Formula; System; Theory; Remark; Result
(110) surface of silicon with every outermost atom terminated by a single hydrogen atom; "etch step (*Si)Si(OH)3 + H2O2(g) → *Si(OH) + Si(OH)4(g) (H2O2 breaking the last Si-Si back bond; once the site has reacted with 2 H2O), 1.25 nm² surface cell"; HSE06-D3(BJ)//r²SCAN+rVV10 with a CCSD(T) cluster correction; not checked against measurements; reactant adsorption energy (negative if bound) -0.49 eV
amorphous SiO2 with an areal fluorine density of 4.1 atoms/nm²; etch step (*O)2SiF2 + CF3(g) → (*O)SiF2• + *OCF3 (CF3• breaking the Si-O back bond, from the O side), cleaving the 1.61 Å bond of one Si at the site, initially bound to F (1.56, 1.58 Å) and O (1.60, 1.61 Å), 1.45 nm² slab cell; r²SCAN+rVV10; "not checked against measurements; one patch of a glass that a learned potential made; one site of one small amorphous model; the surface is metastable, as it has a lower form"; "reactant adsorption energy (negative if bound) -0.32 eV; energy of reaction (infinitely separated reactants to product) 1.66 eV; energy change on forming the product from the separated reactants at the most favourable site identified 1.38 eV"
Ge(001)-(2×1):Cl; reaction SiH2(g) + Cl* → SiH2Cl* (insertion in a surface bond) at a surface Ge atom, 2.56 nm² surface cell; HSE06-D3(BJ)//r²SCAN+rVV10; "not checked against measurements; a structure isn't fully relaxed"; adsorption energy before reaction (negative if bound) -1.31 eV